Simulation summary

## HfZr3SnO10 in R3m
SCAN results
remark: doubtful: it includes the strain energy of another functional's geometry
formation energy from the elements: -3.38 eV atom⁻¹

## In2B3N5 in I-4m2, no. 119
RPA@r²SCAN results
formation energy from the elements: -0.21 eV atom⁻¹

## CsCl-type indium phosphide
r²SCAN results
formation energy from the elements: 0.39 eV atom⁻¹
observed: InP (cubic, F-43m): formation enthalpy -85 kJ/mol

## potassium lanthanum zirconium oxide (KLaZr2O6) in Amm2, no. 38
BLYP results
remark: doubtful: it includes the strain energy of another functional's geometry
formation energy from the elements: -3.37 eV atom⁻¹

## YTiZr6Cu4 in I4mm
GGA-PBEsol results
formation energy from the elements: -0.09 eV atom⁻¹

## NbTe in P63/mmc
DFT-LDA results
remark: doubtful: it includes the strain energy of another functional's geometry
formation energy from the elements: -0.15 eV atom⁻¹

## potassium sodium uranium iodide (K2NaUI6) in Fm-3m, no. 225
HSE results
remark: doubtful: it includes the strain energy of another functional's geometry
formation energy from the elements: -1.52 eV atom⁻¹

## Ga2SbNAs2 in P3m1, no. 156
r²SCAN results
formation energy from the elements: 0.09 eV atom⁻¹

## barium gold bismuth antimonide (BaAu2BiSb) in P21/m, no. 11
GGA-PBEsol results
formation energy from the elements: -0.61 eV atom⁻¹

## gadolinium titanium oxide (GdTiO3) in P63/mmc, no. 194
MS-PBEl results
remark: doubtful: it includes the strain energy of another functional's geometry
formation energy from the elements: -3.08 eV atom⁻¹

## intermetallic WCo3Al2 in P4/mmm, no. 123
MACE-MPA-0 (machine-learned potential) results
formation energy from the elements: -0.39 eV atom⁻¹

## intermetallic Ba2Ni4Sn3Bi in P-4m2, no. 115
r²SCAN results
formation energy from the elements: -0.34 eV atom⁻¹

## ZrTi3C2Se2 in P3m1, no. 156
MS-PBEl results
formation energy from the elements: -1.13 eV atom⁻¹

## zinc beryllium cadmium selenide (Zn2BeCd3Se6) in P3m1, no. 156
rSCAN results
remark: doubtful: it includes the strain energy of another functional's geometry
formation energy from the elements: -0.75 eV atom⁻¹

## intermetallic Fe5InAl4 in P4/mmm, no. 123
MACE-MPA-0 (machine-learned potential) results
formation energy from the elements: -0.18 eV atom⁻¹

## intermetallic Ag8Al3Ga3 in Pm, no. 6, Pm order with 29% unlike pairs
PET-OMat-S (machine-learned potential) results
formation energy from the elements: -0.03 eV atom⁻¹

## zirconium titanium antimonide (Zr3TiSb4) in P-6m2, no. 187, P-6m2 order with 0% unlike pairs
r²SCAN+SOC results
remark: doubtful: it includes the strain energy of another functional's geometry
formation energy from the elements: -0.72 eV atom⁻¹

## sodium tungsten bromide (Na2WBr6) in Fm-3m, no. 225
BEEF-vdW results
formation energy from the elements: -0.94 eV atom⁻¹

## NbAu7 in Fm-3m
SCAN+rVV10 results
formation energy from the elements: 0.11 eV atom⁻¹

## calcium lutetium oxide (CaLu2O4) in Fd-3m, no. 227
SCAN results
formation energy from the elements: -3.69 eV atom⁻¹

## silica in C2/m, no. 12
HSE results
formation energy from the elements: -2.75 eV atom⁻¹
observed: SiO2 (α-quartz): formation enthalpy -910.7 kJ/mol (298 K, assessed for consistency with phase equilibria)

## Ta2HfGe3C6 in P3m1, no. 156
HSE results
formation energy from the elements: 0.25 eV atom⁻¹

## nickel gallium germanide (Ni9GaGe2) in I4/mmm, no. 139, I4/mmm order with 67% unlike pairs
N12 results
remark: doubtful: it includes the strain energy of another functional's geometry
formation energy from the elements: -0.43 eV atom⁻¹

## TaRu4Ge3 in I4/mmm
GGA-PBEsol results
formation energy from the elements: -0.31 eV atom⁻¹

## zirconium tantalum carbide (Zr2Ta2C3) in C2/m, no. 12
GGA-PBEsol results
formation energy from the elements: -0.83 eV atom⁻¹

## yttrium copper tin sulfide (YCuSn2S4) in P2/m, no. 10
GGA-PBEsol results
formation energy from the elements: -0.80 eV atom⁻¹

## MnOBr in Pmmn
r²SCAN+rVV10 results
formation energy from the elements: -1.69 eV atom⁻¹

## YTiAu6 in P1, P1 order with 50% unlike pairs
r²SCAN results
formation energy from the elements: -0.54 eV atom⁻¹

## Pb4SbBr5 in C2/m, no. 12
HSE results
formation energy from the elements: -0.79 eV atom⁻¹

## Sc2MnCuGa4 in Amm2
GGA-PBEsol results
formation energy from the elements: -0.45 eV atom⁻¹

## Ga7P5Sb2 in R3m, no. 160
GGA-PBEsol results
formation energy from the elements: -0.25 eV atom⁻¹

## Sb3Te4 in R-3m, no. 166
mBEEF results
remark: doubtful: it includes the strain energy of another functional's geometry
formation energy from the elements: -0.05 eV atom⁻¹